According to HSE06+D3(BJ), Ti2Sn3S7Se3 [P3m1] (+0.75% uniaxial strain along [11-20]) (remark: doubtful) has a calculated direct band gap of 0.887 eV, a strain energy of 0.597 meV per atom and a uniaxial stress (tension positive) of 1.177 GPa. At the PET-OMAD-S (machine-learned potential) level, NbV2SiC4 [P3m1] shows a min. optical phonon freq. at Γ (imag. as negative) of 83.06 cm⁻¹.